Ga₃Sc₅ [#140]; r²SCAN; calculated band gap 0.00 eV